tetragonal Hf2Ge (space group I4/mcm), Nb at the Hf position, sublattice concentration 1/16 by r²SCAN+SOC => density of states N(E) averaged over approximately EF ± 0.4 eV 0.378 states/eV per atom
Mn5Fe, (010) film, about 11 Å thick, with V for the outermost Mn by DFT-LDA => work function 5.24 eV
orthorhombic Mg4La2AuAg (space group Amm2), Al at the Mg position (next to 2 Ag, 1 Au, 5 La and 4 Mg), sublattice concentration 1/16 by r²SCAN+SOC (remark: doubtful: it includes the strain energy of another functional's geometry) => substitutional energy -0.17 eV
tetragonal VIr2 (space group I4_1/amd), (001)-oriented surface, 11.5 Å thin film by DFT (r2SCAN) => density of states N(E) averaged over approximately EF ± 0.2 eV 0.786 states/eV per atom, degree of spin polarisation around EF 26.65 %, highest spin moment of any atom 1.084 μB